We ran r2SCAN+rVV10 on hexagonal Ta3SeI7 (P6_3mc) and found that its valence-band hole effective mass within the ab plane is 12 m₀ and its m_h* along c is 9.6 m₀.
When Ca(NH3)(H5BN)2 (P21/c) is calculated with r2SCAN+rVV10, the hole effective mass at 18° from the c axis is 1.6 m₀, the m_h* (18° from a*) is 2.1 m₀ and the effective hole mass parallel to b is 20 m₀.
When tetragonal CuInSiSe4 (I-4) is calculated with r2SCAN+rVV10, the valence-band hole effective mass within the ab plane is 0.95 m₀ and the m_h* along c is 1.1 m₀.
When monoclinic K2Pt(NO2)3Cl3 (P2_1/m) is calculated with r2SCAN, the hole effective mass at 5° from the c axis is 12 m₀, the effective hole mass parallel to b is 13 m₀ and the m_h* (5° from a*) is 31 m₀.
When tetragonal RbLiZnSe2 (rubidium lithium zinc selenide) (I-4m2) is calculated with r2SCAN, the valence-band hole effective mass within the ab plane is 1.1 m₀ and the m_h* along c is 3.7 m₀.
When rhombohedral HgZnSeS (R3m) is calculated with r2SCAN+rVV10, the valence-band hole effective mass within the ab plane is 0.48 m₀ and the m_h* along c is 1.3 m₀.
When hexagonal Hg3AsS4Br (P6_3mc) is calculated with r2SCAN, the valence-band hole effective mass within the ab plane is 11 m₀ and the m_h* along c is 0.74 m₀.
When monoclinic TlCuTiSe3 (thallium copper titanium selenide) (P2_1/m) is calculated with r2SCAN, the effective hole mass parallel to b is 0.42 m₀, the m*_h (3° off [101]) is 1.3 m₀ and the m*_h (14° off [10−1]) is 22 m₀.
We ran r2SCAN+U on monoclinic MnS3O9 (Cc) and found that its effective mass of holes in the a direction is 20 m₀.
We ran r2SCAN+U+rVV10 on TlInVBr6 (P-31c) and found that its valence-band hole effective mass within the ab plane is 16 m₀ and its m_h* along c is 16 m₀.
When C10H4O2S2 (P21/c) is calculated with r2SCAN+rVV10, the hole effective mass at 3° from the c axis is 2.2 m₀, the effective hole mass parallel to b is 2.7 m₀ and the m_h* (3° from a*) is 45 m₀.
When monoclinic C7H7BrO (P2_1) is calculated with r2SCAN+rVV10, the effective hole mass parallel to b is 1.1 m₀ and the effective mass of holes normal to the (100) plane is 10 m₀.
We ran r2SCAN on monoclinic CaSO3 (P2_1/m) and found that its effective mass of holes in the a direction is 1.6 m₀, its effective mass of holes along c* is 5.9 m₀ and its effective hole mass parallel to b is 6.9 m₀.
When monoclinic RbAgCuF6 (rubidium silver copper fluoride) (C2) is calculated with r2SCAN, the m_h* (3° from a) is 16 m₀.
We ran r2SCAN+rVV10 on monoclinic TlPb3Br7 (thallium lead bromide) (C2/m) and found that its effective hole mass parallel to b is 0.61 m₀, its m*_h (21° off [101]) is 1.8 m₀ and its m*_h (5° off [10−1]) is 3.0 m₀.
When tetragonal Sn2GeSi (I-42d) is calculated with r2SCAN, the valence-band hole effective mass within the ab plane is 0.24 m₀ and the m_h* along c is 0.24 m₀.